Calculated properties

## InP in F-43m, Mg substituting for In at the P core of a 30° Shockley partial, Burgers vector 1/6⟨112⟩, line along ⟨110⟩, glide plane (111), core structure: glide set, with its core atoms paired along the line, one defect per 16.7 Å of line
DFT-r2SCAN results
Mg nearest-neighbour distance at the dislocation core (q = -1): 2.52 Å
Löwdin atomic charge of Mg at the dislocation core (defect charge state -1): 1.43 e
distance of the lowest-energy site from the dislocation core centre, charge state -1: 2.0 Å
excess Voronoi cell volume in the defect-free core at its preferred segregation site (charge state -1): 9.8 %